Simulation summary

Ca2In2S5 (P-3m1, No. 164) / r2SCAN+rVV10 / 1D u_rms(Ca) at 298 K: 0.105 Å / 1D u_rms(In) at 298 K: 0.112 Å / 1D u_rms(S) at 298 K: 0.109 Å
ordered NiSe0.5S0.5 (Cmm2, No. 35) / r2SCAN / 1D u_rms(Ni) at 298 K: 0.109 Å / 1D u_rms(Se) at 298 K: 0.108 Å / 1D u_rms(S) at 298 K: 0.107 Å
Ti2GaC MAX phase (P6_3/mmc, No. 194) / r2SCAN / 1D u_rms(Ti) at 298 K: 0.055 Å / 1D u_rms(Ga) at 298 K: 0.092 Å / 1D u_rms(C) at 298 K: 0.062 Å
CsSbO(OH)4 (P-1, No. 2) / r2SCAN / 1D u_rms(Cs) at 298 K: 0.147 Å / 1D u_rms(Sb) at 298 K: 0.118 Å / 1D u_rms(O) at 298 K: 0.147 Å / 1D u_rms(H) at 298 K: 0.183 Å
Tb3SbO7 (Cmcm, No. 63) / r2SCAN / 1D u_rms(Tb) at 298 K: 0.076 Å / 1D u_rms(Sb) at 298 K: 0.050 Å / 1D u_rms(O) at 298 K: 0.083 Å
Co2GaAl (Fm-3m) / r2SCAN / 1D u_rms(Co) at 298 K: 0.061 Å / 1D u_rms(Ga) at 298 K: 0.061 Å / 1D u_rms(Al) at 298 K: 0.064 Å
Mn3RhS6 (R-3, No. 148) / r2SCAN / 1D u_rms(Mn) at 298 K: 0.094 Å / 1D u_rms(Rh) at 298 K: 0.084 Å / 1D u_rms(S) at 298 K: 0.097 Å
PrHo3S6 (P2_1/m, No. 11) / r2SCAN / 1D u_rms(Pr) at 298 K: 0.080 Å / 1D u_rms(Ho) at 298 K: 0.084 Å / 1D u_rms(S) at 298 K: 0.086 Å
SrAg6O4 (Pnna) / r2SCAN / 1D u_rms(Ag) at 298 K: 0.138 Å / 1D u_rms(Sr) at 298 K: 0.106 Å / 1D u_rms(O) at 298 K: 0.129 Å
ZnAsF5 (C2/c) / r2SCAN / 1D u_rms(Zn) at 298 K: 0.129 Å / 1D u_rms(As) at 298 K: 0.129 Å / 1D u_rms(F) at 298 K: 0.146 Å
Na4VO4(OH) (Pnma, No. 62) / r2SCAN / 1D u_rms(Na) at 298 K: 0.134 Å / 1D u_rms(V) at 298 K: 0.088 Å / 1D u_rms(O) at 298 K: 0.124 Å / 1D u_rms(H) at 298 K: 0.195 Å
NaNbO2 (P6_3/mmc, No. 194) / r2SCAN / 1D u_rms(Na) at 298 K: 0.082 Å / 1D u_rms(Nb) at 298 K: 0.046 Å / 1D u_rms(O) at 298 K: 0.063 Å
Sc4In2O9 (P-3c1, No. 165) / r2SCAN / 1D u_rms(Sc) at 298 K: 0.064 Å / 1D u_rms(In) at 298 K: 0.063 Å / 1D u_rms(O) at 298 K: 0.073 Å
RhTaO4 (I41md) / r2SCAN / 1D u_rms(Rh) at 298 K: 0.050 Å / 1D u_rms(Ta) at 298 K: 0.059 Å / 1D u_rms(O) at 298 K: 0.071 Å
Ba4NiSbO8 (Cmmm, No. 65) / r2SCAN+U / 1D u_rms(Ba) at 298 K: 0.080 Å / 1D u_rms(Ni) at 298 K: 0.068 Å / 1D u_rms(Sb) at 298 K: 0.062 Å / 1D u_rms(O) at 298 K: 0.092 Å
Mn2TiS4 (Imma) / r2SCAN / 1D u_rms(Mn) at 298 K: 0.108 Å / 1D u_rms(Ti) at 298 K: 0.112 Å / 1D u_rms(S) at 298 K: 0.098 Å
MgTe2O5 (Pbcn, No. 60) / r2SCAN / 1D u_rms(Mg) at 298 K: 0.086 Å / 1D u_rms(Te) at 298 K: 0.080 Å / 1D u_rms(O) at 298 K: 0.107 Å
Ca3(BO3)As (P6_3/mmc, No. 194) / r2SCAN / 1D u_rms(Ca) at 298 K: 0.089 Å / 1D u_rms(B) at 298 K: 0.075 Å / 1D u_rms(As) at 298 K: 0.091 Å / 1D u_rms(O) at 298 K: 0.093 Å
Ruddlesden–Popper BaLa2In2O7 / r2SCAN / 1D u_rms(Ba) at 298 K: 0.096 Å / 1D u_rms(La) at 298 K: 0.073 Å / 1D u_rms(In) at 298 K: 0.065 Å / 1D u_rms(O) at 298 K: 0.100 Å
BaGdFe2O5 (Pmma) / r2SCAN+U / 1D u_rms(Ba) at 298 K: 0.091 Å / 1D u_rms(Gd) at 298 K: 0.073 Å / 1D u_rms(Fe) at 298 K: 0.068 Å / 1D u_rms(O) at 298 K: 0.090 Å
MnFe3Al4 (P4/mmm, No. 123) / r2SCAN / 1D u_rms(Mn) at 298 K: 0.066 Å / 1D u_rms(Fe) at 298 K: 0.072 Å / 1D u_rms(Al) at 298 K: 0.071 Å
LaVGe3 (P63/mmc) / r2SCAN / 1D u_rms(La) at 298 K: 0.080 Å / 1D u_rms(V) at 298 K: 0.071 Å / 1D u_rms(Ge) at 298 K: 0.077 Å
tantalum pentafluoride (C2/m, No. 12) / r2SCAN+rVV10 / 1D u_rms(Ta) at 298 K: 0.110 Å / 1D u_rms(F) at 298 K: 0.144 Å
ScCu4In (F-43m, No. 216) / r2SCAN / 1D u_rms(Sc) at 298 K: 0.084 Å / 1D u_rms(Cu) at 298 K: 0.082 Å / 1D u_rms(In) at 298 K: 0.080 Å